Simulation summary

1. TiMoN (I41md), (110) facet, 5.9 Å film: GGA-PBE work function φ 3.52 eV
2. NbOI2 (C2), two-dimensional (2D) nanosheet, 1 layer: LDA electron affinity (EA) 4.75 eV
3. Si4Ge3C (P-43m): PET-OMat-S (machine-learned potential) E_mix (ref. SiGe and SiC, both F-43m) 251.9 meV per atom
4. Na2NbSbO6 (R3), neutral Sb-on-Nb antisite defect (Sb(Nb)), 40-atom cell, from the pure elements: MACE-MPA-0 (machine-learned potential) E_f 3.58 eV